Computed values

Formula  Case  Theory  Remark  Result
the reaction AlI3* → AlI2* + I* on Al-terminated Al3Ti(110) precovered with 8.6 Br per nm²  1.4 nm² cell  RPBE//rev-vdW-DF2  the surface itself rearranges; the layer rearranges into a lower form than its reference; an adsorbed state may be short-lived; it may split as it lands; the layer has a lower arrangement that the search missed; counts from the reactant's rearranged layer; the top may be too high, as its layer is in a higher form than the reactant's; may include a further rebuilding of the surface  energy barrier for the surface reaction from the adsorbed initial state 1.96 eV
the reaction CH3CHCHC* → CH3CCHC* + H* on Ir(100)  -  RPBE//rev-vdW-DF2  -  energy barrier for the surface reaction from the adsorbed initial state 0.72 eV
reaction Al(dmap)(CH3)* → Al(dmap)* + CH3* on Al-terminated Ni2Al3(10-11)  dmap: 1-dimethylamino-2-propoxide  rev-vdW-DF2  this method missed its lab check  energy barrier for the surface reaction from the adsorbed initial state 0.72 eV
CH3CH2CH2(ads) → CH3CH2CH(ads) + H(ads) on Al-terminated D023-ZrAl3(110)  -  r2SCAN+rVV10//rev-vdW-DF2  the same calculation in rev-vdW-DF2 missed its lab check  energy barrier for the surface reaction from the adsorbed initial state 1.29 eV
bond-breaking step that turns adsorbed CHCHCHCHCHC into adsorbed CHCCHCHCHC plus hydrogen adatom on Al/Ru-terminated RuAl(110)  -  rev-vdW-DF2  this method missed its lab check  energy barrier for the surface reaction from the adsorbed initial state 0.60 eV
step CH3CH2I* → CH2CH2I* + H* on DMPD-precovered Ru(0001) (1.3 DMPD/nm²)  1.59 nm² cell, dmpd: 2,4-dimethylpentadienyl  r2SCAN+rVV10//rev-vdW-DF2  the same calculation in rev-vdW-DF2 missed its lab check on clean surfaces' barriers; the saddle is mainly another motion than the bond's breaking; a reactant or product has no intact minimum; further bonds break past the saddle  energy barrier for the surface reaction from the adsorbed initial state 0.16 eV
reaction Ni(tmeda)Cl* → Ni(tmeda)* + Cl* on Al-terminated NiAl(100)  tmeda: tetramethylethylenediamine  RPBE//rev-vdW-DF2  -  energy barrier for the surface reaction from the adsorbed initial state 0.16 eV
dissociation of adsorbed (CH3)3CNH2 into adsorbed CH3C(CH2)(CH3)NH2 and H on Cl-precovered Rh(111) (6.0 Cl atoms per nm²)  lateral cell area: 1.01 nm²  rev-vdW-DF2  this method missed its lab check on clean surfaces' barriers; the barrier may be too high, as the path starts above the reactants' lowest state  energy barrier for the surface reaction from the adsorbed initial state 0.81 eV; transition-state energy relative to that on the clean surface, both referenced to the gas phase 0.38 eV